Calculated properties

Within collision-limit rate theory on ωB97M-V//ωB97X-D3(BJ), the gas-phase reaction Ti(CH₃O)₃Br + CH₃OH → Ti(CH₃O)₄ + HBr (remark: this method missed its lab check on rates; no saddle was found, and the real rate may be far lower; a second search found a slower path, over a saddle) is found to have a log10 of an upper bound on the fraction of collisions that lead to reaction at 100 °C in the high-pressure limit of -5.5, a log10 of an upper bound on the fraction of collisions that lead to reaction at 200 °C in the high-pressure limit of -4.5, a log10 of an upper bound on the fraction of collisions that lead to reaction at 300 °C in the high-pressure limit of -3.9 and a log10 of an upper bound on the fraction of collisions that lead to reaction at 400 °C in the high-pressure limit of -3.5.
the gas-phase protolysis Ti(CH3O)3I + CH3OH → Ti(CH3O)4 + HI was studied in collision-limit rate theory on ωB97M-V//ωB97X-D3(BJ) (remark: this method missed its lab check on rates; no saddle was found, and the real rate may be far lower; a second search found a slower path, over a saddle), where its log10 of an upper bound on the fraction of collisions that lead to reaction at 100 °C in the high-pressure limit equals -3.9, its log10 of an upper bound on the fraction of collisions that lead to reaction at 200 °C in the high-pressure limit equals -3.3, its log10 of an upper bound on the fraction of collisions that lead to reaction at 300 °C in the high-pressure limit equals -2.9 and its log10 of an upper bound on the fraction of collisions that lead to reaction at 400 °C in the high-pressure limit equals -2.6.